Crystal & Symmetry & Case & Method & Remark & Result \\
\hline
shorted ferroelectric capacitor with P4mm KNbO$_{3}$(001) meeting the terminal Co plane of CoAl(001) at both interfaces & - & 16 cation planes, lower termination NbO$_{2}$, upper termination KO, CsCl-structured CoAl electrodes epitaxially strained to the film, no intermixing, single domain, P away from the lower interface & LDA on r2SCAN+rVV10 geometries & not checked against measurements; carriers spilled into the film in r2SCAN+rVV10, so barriers and fields reflect a pinned band edge, not the interface & normal component of the electric field within the film (negative if directed against the polarisation) -1.7 MV/cm \\
β-Si3N4(0001) with 6.0 NH2 and 6.0 NH per nm² & - & reaction N-SiH2(NHtBu)* + H → N-SiH2* + tBuNH2 (ligand's removal by a hydrogen atom; following N-H* + SiH2(NHtBu)2 → N-SiH2(NHtBu)* + tBuNH2; the grafted Si is bonded to one NH of the surface), 1.50 nm² cell & RPBE//r2SCAN+rVV10 & not checked against measurements; no other adsorption site was searched & reactant E$_{ad}$ (negative for exothermic adsorption) 0.11 eV \\
an extra Hf atom in amorphous Zr41Si11N48 & - & relaxed from the largest voids, mean over sites & RPBE on r2SCAN geometries & the same calculation in r2SCAN missed its lab check; a learned potential made the glass; single hops understate the barrier to diffusion & minimum migration energy for one hop 1.50 eV \\
BH$_{3}$* → BH$_{2}$* + H* on Ru(0001) already carrying 11.8 × 10¹⁴ F adatoms/cm² & - & simulation cell of 1.02 nm² in the surface plane & optB88-vdW//rev-vdW-DF2 & not checked against measurements & reaction energy E$_{rxn}$, non-interacting separate adsorbates 0.27 eV \\
a-La$_{2}$Hf$_{2}$O$_{7}$ & - & reaction La-O + NH3 → La-NH2 + H-O of one molecule with one La-O bond, one typical bond of length 2.55 Å, attacked La linked to 8 O, leaving O linked to 1 Hf and 3 La making 90°, 102° and 103° with the bond, clean site before exposure & r2SCAN+rVV10 & a learned potential made the glass & Bader charge on La at the site of attack 2.15 e; Bader charge on the leaving O atom -1.34 e \\
rock salt AlN with Ga on 8.33% of the cation sites and Lu on 8.33% of the cation sites & - & stress-free, one quasi-random Al40Ga4Lu4N48 cell & r2SCAN+rVV10 & - & effective coordination number of N 5.8; average bond length l$_{av}$ of N 2.053 angstrom \\
the reactant complex of the gas-phase oxidative addition IrCl(CO)2 + CH3CH2I → Ir(C2H5)ClI(CO)2 & - & singlet & ωB97X-D3(BJ) & - & entropy difference ΔS vs. free reactants (298 K, 1 bar) -167.3 J/(mol K); Hirshfeld group charge Q of the atoms originating from the first reactant -0.30 e \\
4H-SiC & P63mc & Mg on Si's site next to Si on C's site, on the hexagonal site of Si and the quasi-cubic site of C, net spin 1 μB at charge +1 and 0 μB at charge 0, in a metastable form at charge 0 & HSE06 hybrid DFT & it has rearranged away from the named sites; one charge is never the lowest (negative U); such values missed their lab check & Franck–Condon relaxation energy in charge state +1 after a vertical transition from charge state 0 0.53 eV; S (q = +1, from the q = 0 geometry) 19; 1D effective phonon energy ħΩ, charge +1, +1/0 CCD 24 meV; Franck–Condon relaxation energy in charge state 0 after a vertical transition from charge state +1 0.74 eV; S (q = 0, from the q = +1 geometry) 28; 1D effective phonon energy ħΩ, charge 0, +1/0 CCD 24 meV \\